Calculated properties

compound & symmetry & system & method & remark & result \\
\hline
CsRb3Sr2Ca2As4 & Fmm2, #42 & at 1.5 GPa & r²SCAN0 & - & theoretical band gap 2.83 eV \\
Cu3ZnO4 & P-43m, #215 & - & PBEsol+DMFT & - & largest lasting moment of a d shell in the paramagnet 0.937 μB; largest instantaneous moment of a d shell 0.973 μB \\
ScGa4N5 & I-4m2, #119 & - & r²SCAN & without LO-TO splitting & highest zone-center phonon frequency 733 cm-1 \\
Hg3Mg3Se5Te & P3m1, #156 & - & r²SCAN & - & density 5.703 g/cm³; mean distance to the nearest neighbour 2.628 Å; lattice constant a 4.356 Å; lattice constant c 21.21 Å; mean distance from the Hg site to its 4 nearest neighbours 2.691 Å \\
NaInI4 & I-4, #82 & - & GGA-PBEsol & - & lowest optical phonon at the zone centre (negative if imaginary) 19.61 cm⁻¹; mean electronic relative permittivity 3.549; long-wavelength refractive index (mean over directions) 1.884; birefringence (extraordinary less ordinary index) 0.022 \\
CaCuCN & P4/nmm, #129 & - & r²SCAN & - & volume 11.5 Å³/atom \\
TaZnGe2 & P4/mmm, #123 & - & rev-vdW-DF2 & - & formation energy 0.10 eV/atom \\
Zr3MoC2N2 & P-6m2, #187 & - & r²SCAN & - & resistivity from phonons at 300 K (in the basal plane) 49.24 μΩ cm; resistivity from phonons at 300 K (along c) 50.40 μΩ cm; electron-phonon coupling constant λ 0.353; electrons' mean free path at 300 K 7.277 nm \\